DFT results

crystal	space group	system	theory	result
BaBe$_2$As$_2$(01$\bar{1}$1) surface	P$\bar{3}$m1	-	r2SCAN+rVV10	ionization energy 3.34 eV
Ba$_2$ZrNbO$_6$	P$\bar{6}$m2	neutral vacancy on the zirconium sublattice (V$_{\mathrm{Zr}}$)	DFT (r2SCAN)	change of the net moment by a vacancy 0.00 μB
Mg3ZnO4	P63/mmc	-	r2SCAN+rVV10	bulk modulus 145 GPa
MnCoPtAl	P4/nmm	-	DFT (r2SCAN)	largest atomic moment 3.51 μB; magnetisation 1.12 T; size of the spin polarisation at Fermi level 80 %; lead of parallel spins over the best other order 61.7 meV per magnetic atom